First-principles data

When the Be3 O4 Zn1 (100) surface (space group I-42m) (8.0 Å thick layer) is calculated with HISS, the theoretical band gap Eg is 2.60 eV.
We ran HSE06 on the Au2 Se4 Si1 Sr1 (010) surface (space group I222) (11.6 Å thick layer) and found that its theoretical band gap Eg is 2.21 eV.
We ran HISS on Cu2 Pb3 Ti3 (space group P-62m) and found that its theoretical band gap Eg is 0.00 eV.
We ran HISS on the N1 Sc3 Zn1 (110) surface (space group Cmcm) (9.4 Å thick layer) and found that its theoretical band gap Eg is 0.00 eV.
We ran HSE06 on a (110) film of Ir2 Mg1 Sc3 (around 9 Å in thickness, indices relative to the ordered structure's axes, outermost Ir exchanged for Ni) and found that its theoretical band gap Eg is 0.00 eV.
When the Fe3 Mn2 Ni3 Pt2 (110) surface (space group P4mm) (7.3 Å thick layer) is calculated with PBEsol (remark: not the ground state), the theoretical band gap Eg is 0.00 eV.
When a (100) slab of Ta2Si (ditantalum silicide) (space group Pnma) (6.7 Å thick layer) is calculated with HSE06, the theoretical band gap Eg is 0.00 eV. Experiment gives bulk Ta2Si (I4/mcm) a band gap of 0 eV (metallic, no gap).
When In8 N1 P7 (space group P3m1) is calculated with PBEsol, the theoretical band gap Eg is 0.00 eV.
When Hf1 S2 Se1 Ta1 Te1 (space group Pm) is calculated with HSE06, the theoretical band gap Eg is 0.00 eV.
When P2-NaCoO2 (space group P63/mmc) is calculated with DSH, the theoretical band gap Eg is 6.50 eV.
When the (100) surface of Zr6MoRh (space group I4/mmm) (9.3 Å film) is calculated with HSE06, the theoretical band gap Eg is 0.00 eV.
When Gd1 In1 Ni3 Pd1 (space group R3m) is calculated with PBEsol, the theoretical band gap Eg is 0.00 eV.